formula & space group & functional & Re ε$_r$ at 633 nm wavelength & imaginary part of the dielectric function at 633 nm \\
\hline
TaMoZn$_4$ & F-43m & r2SCAN meta-GGA & 8.5 & 21 \\
Sc2BiO & P4/nmm & r2SCAN meta-GGA & 6.9 & 9.5 \\
Pd5AuIn2 & Pbam & r2SCAN meta-GGA & -13 & 29 \\
MnCo2NiN & P4/mmm & r2SCAN meta-GGA & 6.4 & 22 \\
CaPd$_3$B & Cmcm & r2SCAN meta-GGA & 2.0 & 23 \\
ScTiSi & P-62m & r2SCAN meta-GGA & 3.1 & 16 \\
CaRuIr$_2$Ga$_4$ & R-3m & r2SCAN meta-GGA & 3.8 & 20 \\
Tm$_5$S$_7$ & C2/m & r2SCAN meta-GGA & 4.2 & 1.6 \\
LaNiAl$_3$ & I4mm & r2SCAN meta-GGA & -1.8 & 20 \\
SnTeSe3 & P63mc & r2SCAN+rVV10 & 11 & 28 \\
HfRhGe & Pnma & r2SCAN meta-GGA & 6.1 & 22 \\
Rh$_2$ZnSn & Fm-3m & r2SCAN meta-GGA & 3.6 & 16 \\